Computed values

Formula	Case	observed	Theory	Theoretical energy band gap [eV]
alpha-RhBi2	(010) slab, thickness t = 10.2 Å	bulk RhBi2 (phase not stated): band gap = 0 eV (a metal, no gap)	HSE06 hybrid DFT	0.00